{"formula": "Co4 Fe1 Mn1 Si2", "sg": "P4/mmm", "case": "face: (0 0 1)", "xc": "the study of a magnetic slab (r2SCAN)", "bulk-to-surface increase in magnetic moment Δμ of the most strongly magnetic species [Bohr magnetons]": 0.33}
{"formula": "full-Heusler MnCo2As", "case": "face: (1 1 0)", "xc": "the study of a magnetic slab (r2SCAN)", "bulk-to-surface increase in magnetic moment Δμ of the most strongly magnetic species [Bohr magnetons]": 0.36}
{"formula": "TiFeCo2Sb2", "sg": "P-4m2", "xc": "the study of a magnetic slab (r2SCAN)", "bulk-to-surface increase in magnetic moment Δμ of the most strongly magnetic species [Bohr magnetons]": -0.04}